Simulation summary

When Ir on Zr's site in monoclinic ZrO2 (space group P21/c) (charge 0, spin 1/2, about C1 symmetry) is calculated with PBEsol on HSE06 geometries, the total iridium spin population is 0.66 electrons, the total oxygen spin population is 0.31 electrons and the total zirconium spin population is 0.03 electrons.
When iridium at the silicon position (Ir(Si)) in alpha-quartz SiO2 (space group No. 154) (charge -1, spin 1, about C2 symmetry) is calculated with PBEsol on HSE06 geometries, the total iridium spin population is 1.31 electrons, the total oxygen spin population is 0.66 electrons and the total silicon spin population is 0.02 electrons.
We ran DD-PBE0 on HSE06 geometries on iridium at the titanium position (Ir(Ti)) in rutile TiO2 (charge +1, spin 1, about D2h symmetry) and found that its total iridium spin population is 1.10 electrons, its total oxygen spin population is 0.87 electrons and its total titanium spin population is 0.02 electrons.